Simulation summary

1. C-type yttria, aluminum-fluorine pair (Al_Y–F_O), charge 0, C1 symmetry, local vibrational mode: the highest of 2, mainly a stretch of O-Al: RPBE at r2SCAN's lattice (remark: its lab check passed, but had no case like this; may lie within the host's longitudinal optical band) harmonic frequency 639 cm-1
2. cubic SrTiO3 (Pm-3m) with a 3.7% Nb fraction on the Ti sublattice (6.2×10²⁰ cm⁻³), regularly spaced neutral dopants, constrained to the pristine r2SCAN cell, no SO coupling: LAK on r2SCAN geometries (remark: the same calculation in HSE06 missed its lab check; forms that distort the whole host were lower) Fermi level position with respect to the valence band edge (E_F − E_v) 2.650 eV, electron optical effective mass 0.733 m₀, Drude plasma frequency 1.08 eV
3. an As dangling bond (backed by one Al, one Ga and one In) near the interface of Al2O3 on As-terminated In0.5Ga0.5As(001), 1.0 Å into the In0.5Ga0.5As from interface 2, the lower As-terminated (001) face of In0.5Ga0.5As against Al2O3, total charge -1, reaction: As-H + H in a bond of the channel → bare As + H2: DFT (r2SCAN) (remark: one path at one site in one model; the bonds that change differ from those named; an end point may not be fully relaxed; the products have a lower arrangement; only H's modes are counted, with one too many at the saddle; not checked against measurements) zero-point energy of the transition state minus that of the reactant state, with hydrogen -0.057 eV, ZPE correction to the forward barrier (D) -0.040 eV, zero-point contribution to the barrier of the back reaction with hydrogen -0.034 eV, zero-point energy correction to the reverse barrier for deuterium -0.024 eV, reaction ZPE change, products minus reactants, with ¹H -0.023 eV, zero-point vibrational energy (ZPVE) correction to the energy of reaction, deuterium case -0.016 eV
4. cubic copper (space group Fm-3m), decohesion at a (100) layer of tellurium atoms substituting for copper, Te areal density 3.92 nm⁻², i.e. 1 per 4 in-plane primitive cells, uncharged cell, interlayer spacing 1.79 Å at the cut: RPBE on rescaled r2SCAN geometries (remark: the same calculation in r2SCAN missed its lab check) segregation energy per Te atom from the bulk to the relaxed fracture surface (negative for an embrittler) -2.12 eV, relative change in relaxed cleavage energy compared with the pristine crystal -50.6 %
5. interstitial O near the interface of amorphous La2O3 on amorphous SiO2, 4.8 Å into the amorphous SiO2 from interface 2, bonded to 1 O + 1 Si at charge 0, bonded to 2 Si at charge -2: hybrid DFT (HSE06) (remark: one site in one model; this method missed its lab check) A_iso(17O) of the atom with the highest spin population, q = -1 -44.4 MHz
6. OH-terminated a-SiO2, 4.1 OH/nm², etch step (*O)2SiF2 + HF(g) + NH3(g) → (*O)SiF3 + *OH + NH3(g) (HF breaking the Si-O back bond, with NH3 as the proton's relay; once the site has reacted with 1 HF), one Si at the site coordinated before the step to F at 1.57 and 1.58 Å and O at 1.59 and 1.61 Å, 1.45 nm² simulation cell: r2SCAN+rVV10 (remark: a proton is already shared or passed in the adsorbed state; one patch of a glass that a learned potential made; one site of one small amorphous model; the surface is metastable, as it has a lower form) zero-point correction to the joint adsorption energy of both molecules before they react 0.17 eV
7. oxidation of the Si–Ge bond in SiH(OH)2-GeH3 (a cluster model of SiGe) by aqueous H2O2 in the presence of F⁻, microsolvated by 3 additional waters, 1 M etchant with its components preassociated, oxidation via a stepwise route: PBE0-D3(BJ)/SMD//B3LYP-D4 (remark: this method missed its lab check; in ωB97M-V/SMD it lies below a neighboring minimum, so is no barrier from that side) Gibbs energy at 25 °C of the second transition state, where the silicon–germanium bond breaks, referenced to infinitely separated reactants 21.2 kJ mol⁻¹
8. (110)-oriented MgF2 surface, ligand transfer F* + SiBr4 → Br* + SiFBr3, which hands Br to a top Mg atom (originally bonded to 5 F), 1.58 nm² surface cell: ωB97M-V//r2SCAN+rVV10 (remark: not checked against measurements) energy of the most stable bound configuration located relative to reactants at infinite separation -1.18 eV
9. tetragonal Ta4N3 (space group I4/mmm), interstitial gold atom (Au_i), vacancy-ordered rock-salt structure: DFT (r2SCAN) (remark: not checked against measurements; the ideal crystal is unstable in this method) heat of solution of Au from bulk gold 6.21 eV
10. ZB AlN:Ca,O (2.08% of cations replaced by Ca, 2.08% of anions by O), fully relaxed, single Al47CaN47O SQS: r2SCAN+rVV10 V per cation 21.02 Å³
11. wurtzite gallium(III) nitride (space group P6_3mc), lithium-lithium pair (Li_Ga–Li_i), charge +1, spin 1, about Cs symmetry, nucleus: Ga with 4 N at 1.91 to 1.98 Å and 1 Li at 2.63 Å, 1.98 Å from the atom with the most spin, mean of 2 alike: DD-PBE0 on HSE06 geometries (remark: the isotropic part lacks core polarization) isotropic hf interaction constant a of ⁶⁹Ga -45.8 MHz, axial hyperfine coupling constant b of ⁶⁹Ga (with A∥ = a + 2b) 1.09 MHz
12. amorphous 4:1:1 indium-gallium-zinc oxide, O atom (bonded to 2 In, 1 Ga and 1 Zn at 1.85 to 2.39 Å), quenched structure 5, no defects: r2SCAN with semicore states (remark: such values missed their lab check; a learned potential made the glass) nuclear quadrupole coupling constant C_Q of ¹⁷O 3.96 MHz
13. interface-adjacent O vacancy for o-HfO2(100) on a-Al2O3, 0.0 Å into the amorphous Al2O3 from interface 1, total charge +1, reaction: H in the O vacancy → the vacancy + H on a nearby anion: HSE06 + transition-state theory with a kT/h prefactor (remark: one path at one site in one model; not checked against measurements) log10(k_f/s⁻¹) with zero-point energy correction at 125 °C -20.2, log10(k_f/s⁻¹) with zero-point energy correction at 400 °C -6.5
14. otherwise H-terminated 4H-SiC(11-20), reaction F* + H* → HF(g) (recombinative desorption) at two bonded surface atoms (Si-F and C-H), 1.07 nm² supercell: HSE06-D3(BJ)//r2SCAN+rVV10 with a ωB97M-V cluster correction (remark: r2SCAN+rVV10 missed its lab check on barriers) E_a 4.01 eV, reverse barrier from the adsorbed products 0.02 eV, overall barrier height including desorption, max(E_j − E_i) over all states i and later states j 4.55 eV
15. the reaction Ru(acac)3* → Ru(acac)2* + acac* on Ru(0001) precovered with 15.7 Zn per nm², 1.59 nm² cell, acac: acetylacetonate: rev-vdW-DF2 (remark: this method missed its lab check on clean surfaces' barriers; DFT didn't follow the whole path) barrier height from the adsorbed reactant to the transition state 0.71 eV, E_a,app (from the gas-phase reactant) 0.14 eV
16. Ge(111), with one H on each top Ge atom, loss peak (mostly the Ge-H stretch of GeH bonded to three Ge) in the infrared difference spectrum (after less before, reacting groups only, field normal to the surface, 20 cm-1 line width) of the step Ge-H* + MoO2Cl2 → Ge-MoO2Cl* + HCl, 1.2 nm² cell: r2SCAN+rVV10 (remark: the product may have lower forms) harmonic vibrational frequency 2049 cm-1
17. non-polar orthorhombic (Pbcn) HfO2 with Ti on 6.25% of the cation sites, clamped to the polar phase's (001) plane at +2% biaxial strain, in its own lowest orientation, one quasi-random Hf30Ti2O64 cell: HSE06 on r2SCAN+rVV10 geometries (remark: not checked against measurements) relative energy (polar Pca2_1 film = 0) 42.1 meV per formula unit
18. α-Al2O3 (space group R-3c), C on O's site next to a vacancy of O, net spin 1 μB at charge -1 and 0 μB at charge -2, in a metastable form at charge -1: DD-r2SCAN + one-dimensional multiphonon theory with HSE06 coupling (remark: such values missed their lab check badly, and real capture can be far faster) direct nonradiative multiphonon electron capture cross section at room temperature, initial charge state -1 1.4e-24 cm²
19. cubic ordered In0.25Al0.75As (space group P-43m), platinum on the indium site (Pt_In), ordered phase of the alloy: DD-RSH-CAM nearest-neighbor Pt-As distance (charge state -1) 2.44 angstrom, off-centre displacement of the Pt atom at charge -1 0.19 angstrom, nearest-neighbor Pt-As distance (charge state -2) 2.45 angstrom, off-centre displacement of the Pt atom at charge -2 0.01 angstrom, nearest-neighbor Pt-Al distance (charge state -3) 2.46 angstrom, off-centre displacement of the Pt atom at charge -3 0.56 angstrom
20. adsorbate-free Ir(111) surface, ordered monolayer of the amine C4H11N (R-NH2 → RNH2*, R = butyl), 1-molecule cell, 5.24 molecules/nm²: BEEF-vdW on rev-vdW-DF2 geometries (remark: not checked against measurements; a thicker slab probably binds a little more strongly) reaction energy per molecule relative to the uncoated surface and gas-phase molecules (negative = favorable) -0.79 eV
21. aqueous-phase B–N bond cleavage of B(NH2)2–NHB(NH2)2 via acid hydrolysis with the H3O⁺ cation (cluster model of boron nitride), explicit solvation by 3 further H2O, 1 mol dm⁻³ etchant, by an associative mechanism: ωB97M-V/SMD//B3LYP-D4 (remark: this method missed its lab check; probably overstates the barrier, as another protonated group would leave first) electronic part (gas phase) of the Gibbs activation barrier at 25 °C 66.5 kJ mol⁻¹, continuum solvation contribution to the Gibbs energy of activation at 25 °C -8.7 kJ mol⁻¹, ΔZPE term of the free-energy barrier ΔG‡ at 25 °C -6.4 kJ mol⁻¹, thermal enthalpy part of the Gibbs energy barrier at 25 °C -0.2 kJ mol⁻¹, entropy term (-TΔS) of the free energy barrier at 25 °C -0.9 kJ mol⁻¹
22. SiH2I2* dissociating into SiHI2* and H* on Ni/Si-terminated NiSi (111) precovered with 1.9 1-dimethylamino-2-propoxide per square nanometre, 1.54 nm² cell, dmap: 1-dimethylamino-2-propoxide: optB88-vdW//rev-vdW-DF2 (remark: not checked against measurements; the layer rearranges into a lower form than its reference; the layer has a lower arrangement that the search missed) reaction energy relative to isolated adsorbed species, without coadsorbate interactions -1.14 eV
23. H-passivated Si(100)-2×1 surface made up of H–Si–Si–H dimers, band of the skeletal bend at C bonded to two C and O (mixed with the rock of CH3 bonded to C; antisymmetric Ir-O stretch of O bonded to C and Ir; the 2nd highest in wavenumber of 4 such; 6 modes per cell) at the reacting site after the step Si-H* + Ir(acac)3 → Si-Ir(acac)2* + Hacac, cell area 1.2 nm²: rev-vdW-DF2 (remark: the product may have lower forms) mean harmonic wavenumber weighted by IR intensity 656 cm-1
24. monoclinic hafnia, aluminum-copper pair (Al_Hf–Cu_i), defect charge +1, electron spin 1/2, point symmetry ~C1: DD-PBE0 on HSE06 geometries integrated spin density summed over all Al sites 0.00 electrons, integrated spin density summed over all Cu sites 0.65 electrons, integrated spin density summed over all Hf sites -0.01 electrons, integrated spin density summed over all O sites 0.35 electrons